We ran PBEsol on r2SCAN geometries on beryllium diffusion by exchange with a vacancy in Si2 Ta1 (#180) (substitutional on the Si site, paired with a Si vacancy, chemical potentials limited by the elemental phases or spontaneous vacancy formation, competing compounds neglected) (remark: the same calculation in r2SCAN missed its lab check; diffusion in real samples may be far faster) and found that its activation energy for diffusion including vacancy formation in the tantalum-rich limit is 2.43 eV and its activation energy for diffusion including vacancy formation in the silicon-rich limit is 3.30 eV. When copper diffusion by exchange with a vacancy in Al1 Rh1 (#221) (substitutional on the Rh site, paired with a Rh vacancy, chemical potentials limited by the elemental phases or spontaneous vacancy formation, competing compounds neglected) is calculated with r²SCAN (remark: this method missed its lab check; an upper bound; diffusion in real samples may be far faster), the activation energy for diffusion including vacancy formation in the rhodium-rich limit is 5.25 eV and the activation energy for diffusion including vacancy formation in the aluminum-rich limit is 3.47 eV. When zinc diffusion by exchange with a vacancy in Nb1 Si2 (#180) (substitutional on the Si site, paired with a Si vacancy, chemical potentials limited by the elemental phases or spontaneous vacancy formation, competing compounds neglected) is calculated with optB86b-vdW on r2SCAN geometries (remark: the same calculation in r2SCAN missed its lab check; diffusion in real samples may be far faster), the activation energy for diffusion including vacancy formation in the niobium-rich limit is 2.39 eV and the activation energy for diffusion including vacancy formation in the silicon-rich limit is 3.19 eV. We ran PBEsol on r2SCAN geometries on cadmium diffusion by exchange with a vacancy in Au (#225) (on the Au sublattice, in a pair with one Au vacancy) (remark: the same calculation in r2SCAN missed its lab check on differences between solutes) and found that its activation energy for diffusion including vacancy formation, thermal equilibrium vacancies is 1.28 eV and its diffusion activation energy at constant vacancy concentration is 0.62 eV. When osmium diffusion by exchange with a vacancy in C1 Ta1 (#225) (substitutional on the Ta site, paired with a Ta vacancy, chemical potentials limited by the elemental phases or spontaneous vacancy formation, competing compounds neglected) is calculated with PBEsol on r2SCAN geometries (remark: the same calculation in r2SCAN missed its lab check; diffusion in real samples may be far faster), the activation energy for diffusion including vacancy formation in the tantalum-rich limit is 7.90 eV and the activation energy for diffusion including vacancy formation in the carbon-rich limit is 7.47 eV. We ran r²SCAN on Fe migration by the vacancy mechanism in Hf (P63/mmc) (on Hf's site, paired with a vacancy of Hf) (remark: this method missed its lab check on differences between solutes) and found that its activation energy for diffusion including vacancy formation, thermal equilibrium vacancies is 3.33 eV and its diffusion activation energy at constant vacancy concentration is 0.81 eV. We ran PBEsol on r2SCAN geometries on Fe migration by the vacancy mechanism in VN (P-6m2) (on V's site, paired with a vacancy of V, rich limits set by the pure elements or spontaneous vacancies, ignoring other compounds) (remark: the same calculation in r2SCAN missed its lab check; diffusion in real samples may be far faster) and found that its activation energy for diffusion including vacancy formation in the vanadium-rich limit is 7.19 eV and its activation energy for diffusion including vacancy formation in the nitrogen-rich limit is 4.44 eV. When scandium diffusion by exchange with a vacancy in Si2 W1 (#139) (substitutional on the W site, paired with a W vacancy, chemical potentials limited by the elemental phases or spontaneous vacancy formation, competing compounds neglected) is calculated with optB86b-vdW on r2SCAN geometries (remark: the same calculation in r2SCAN missed its lab check; may not be converged with the cell's size; an upper bound; diffusion in real samples may be far faster), the activation energy for diffusion including vacancy formation in the tungsten-rich limit is 9.23 eV and the activation energy for diffusion including vacancy formation in the silicon-rich limit is 8.31 eV. When indium diffusion by exchange with a vacancy in Ru1 Ti1 (#221) (substitutional on the Ru site, paired with a Ru vacancy, chemical potentials limited by the elemental phases or spontaneous vacancy formation, competing compounds neglected) is calculated with PBEsol on r2SCAN geometries (remark: the same calculation in r2SCAN missed its lab check; a structure wasn't relaxed in its final electronic state; an upper bound; diffusion in real samples may be far faster), the activation energy for diffusion including vacancy formation in the ruthenium-rich limit is 6.72 eV and the activation energy for diffusion including vacancy formation in the titanium-rich limit is 5.21 eV. We ran optB86b-vdW on r2SCAN geometries on iridium diffusion by exchange with a vacancy in Mo1 N1 (#62) (Mo-site substitution plus Mo vacancy, b < c < a cell convention, element-rich limits at the elemental phases or spontaneous vacancy onset, ignoring other compounds) (remark: the same calculation in r2SCAN missed its lab check; the perfect host can distort, which makes this less sure; diffusion in real samples may be far faster) and found that its activation energy for diffusion including vacancy formation in the molybdenum-rich limit is 3.56 eV and its activation energy for diffusion including vacancy formation in the nitrogen-rich limit is 2.48 eV. We ran r²SCAN on tantalum diffusion by exchange with a vacancy in Al1 Ru1 (#221) (solute Ta substituted for Ru plus an Ru vacancy as the starting pair, whose minimum-energy configuration has Ta on the Al site, rich conditions bounded by the pure elements or by vacancies forming spontaneously, ignoring competing phases) (remark: this method missed its lab check; an upper bound; diffusion in real samples may be far faster) and found that its activation energy for diffusion including vacancy formation in the ruthenium-rich limit is 3.71 eV and its activation energy for diffusion including vacancy formation in the aluminum-rich limit is 2.29 eV. When Fe migration by the vacancy mechanism in HfN (Fm-3m) (on Hf's site, paired with a vacancy of Hf, rich limits set by the pure elements or spontaneous vacancies, ignoring other compounds) is calculated with RPBE on r2SCAN geometries (remark: the same calculation in r2SCAN missed its lab check; diffusion in real samples may be far faster), the activation energy for diffusion including vacancy formation in the hafnium-rich limit is 3.58 eV and the activation energy for diffusion including vacancy formation in the nitrogen-rich limit is 2.82 eV. When indium diffusion by exchange with a vacancy in Al2 Au1 (#225) (substitutional on the Al site, paired with an Al vacancy, chemical potentials limited by the elemental phases or spontaneous vacancy formation, competing compounds neglected) is calculated with optB86b-vdW on r2SCAN geometries (remark: the same calculation in r2SCAN missed its lab check; diffusion in real samples may be far faster), the activation energy for diffusion including vacancy formation in the gold-rich limit is 1.81 eV and the activation energy for diffusion including vacancy formation in the aluminum-rich limit is 2.47 eV. When lanthanum diffusion by exchange with a vacancy in Ni2 Si1 (#62) (Ni-site species + V_Ni pair, cell setting b < a < c, chemical-potential range cut off by elemental precipitation or spontaneous vacancies, stability against other compounds not imposed) is calculated with RPBE on r2SCAN geometries (remark: the same calculation in r2SCAN missed its lab check; the whole cell distorts, so it may depend on the cell's size; diffusion in real samples may be far faster), the activation energy for diffusion including vacancy formation in the nickel-rich limit is 1.76 eV and the activation energy for diffusion including vacancy formation in the silicon-rich limit is 0.99 eV. We ran PBEsol on r2SCAN geometries on beryllium diffusion by exchange with a vacancy in Si1 Ti1 (#62) (Si-site substitution plus Si vacancy, b < c < a cell convention, element-rich limits at the elemental phases or spontaneous vacancy onset, ignoring other compounds) (remark: the same calculation in r2SCAN missed its lab check; diffusion in real samples may be far faster) and found that its activation energy for diffusion including vacancy formation in the titanium-rich limit is 4.08 eV and its activation energy for diffusion including vacancy formation in the silicon-rich limit is 5.79 eV. When tantalum diffusion by exchange with a vacancy in Al2 Pt1 (#225) (substitutional on the Al site, paired with an Al vacancy, chemical potentials limited by the elemental phases or spontaneous vacancy formation, competing compounds neglected) is calculated with PBEsol on r2SCAN geometries (remark: the same calculation in r2SCAN missed its lab check; diffusion in real samples may be far faster), the activation energy for diffusion including vacancy formation in the platinum-rich limit is 2.43 eV and the activation energy for diffusion including vacancy formation in the aluminum-rich limit is 3.73 eV. When Cd migration by the vacancy mechanism in Ti2AlN (P63/mmc) (on Al's site, paired with a vacancy of Al) is calculated with r²SCAN (remark: this method missed its lab check; diffusion in real samples may be far faster), the Q with thermal equilibrium vacancies (relative to bulk Al) is 3.97 eV. We ran optB86b-vdW on r2SCAN geometries on Mo migration by the vacancy mechanism in TiAl3 (I4/mmm) (starting from Mo on Al's site and a vacancy of Al, whose lowest pair has Mo moved to Ti's site, rich limits set by the pure elements or spontaneous vacancies, ignoring other compounds) (remark: the same calculation in r2SCAN missed its lab check; a lower, disordered structure isn't counted; an upper bound; diffusion in real samples may be far faster) and found that its activation energy for diffusion including vacancy formation in the titanium-rich limit is 2.72 eV and its activation energy for diffusion including vacancy formation in the aluminum-rich limit is 3.26 eV. We ran PBEsol on r2SCAN geometries on cadmium diffusion by exchange with a vacancy in C1 Ti1 (#225) (substitutional on the C site, paired with a C vacancy, chemical potentials limited by the elemental phases or spontaneous vacancy formation, competing compounds neglected) (remark: the same calculation in r2SCAN missed its lab check; diffusion in real samples may be far faster) and found that its activation energy for diffusion including vacancy formation in the titanium-rich limit is 2.97 eV and its activation energy for diffusion including vacancy formation in the carbon-rich limit is 3.64 eV. When osmium diffusion by exchange with a vacancy in N1 Ti1 (#225) (substitutional on the Ti site, paired with a Ti vacancy, chemical potentials limited by the elemental phases or spontaneous vacancy formation, competing compounds neglected) is calculated with optB86b-vdW on r2SCAN geometries (remark: the same calculation in r2SCAN missed its lab check; diffusion in real samples may be far faster), the activation energy for diffusion including vacancy formation in the titanium-rich limit is 5.81 eV and the activation energy for diffusion including vacancy formation in the nitrogen-rich limit is 3.29 eV. When Be migration by the vacancy mechanism in Mo3Si (Pm-3n) (on Mo's site, paired with a vacancy of Mo, rich limits set by the pure elements or spontaneous vacancies, ignoring other compounds) is calculated with r²SCAN (remark: this method missed its lab check; an upper bound; diffusion in real samples may be far faster), the activation energy for diffusion including vacancy formation in the molybdenum-rich limit is 3.68 eV and the activation energy for diffusion including vacancy formation in the silicon-rich limit is 3.24 eV. When iridium diffusion by exchange with a vacancy in Mo1 P1 (#187) (substitutional on the Mo site, paired with a Mo vacancy, chemical potentials limited by the elemental phases or spontaneous vacancy formation, competing compounds neglected) is calculated with optB86b-vdW on r2SCAN geometries (remark: the same calculation in r2SCAN missed its lab check; a structure wasn't relaxed in its final electronic state; a saddle isn't fully relaxed; an upper bound; diffusion in real samples may be far faster), the activation energy for diffusion including vacancy formation in the molybdenum-rich limit is 5.83 eV and the activation energy for diffusion including vacancy formation in the phosphorus-rich limit is 4.46 eV. When silver diffusion by exchange with a vacancy in N2 Ta1 Ti1 (#141) (ordered-alloy cell, substitutional defect at N as a complex with a N monovacancy) is calculated with PBEsol on r2SCAN geometries (remark: the same calculation in r2SCAN missed its lab check; diffusion in real samples may be far faster), the diffusion activation energy at the equilibrium vacancy concentration, N2 reference is 4.74 eV. When zirconium diffusion by exchange with a vacancy in C2 Si1 Ti3 (#194) (on the Si sublattice, in a pair with one Si vacancy) is calculated with optB86b-vdW on r2SCAN geometries (remark: the same calculation in r2SCAN missed its lab check; diffusion in real samples may be far faster), the Q with thermal equilibrium vacancies (relative to bulk Si) is 3.36 eV.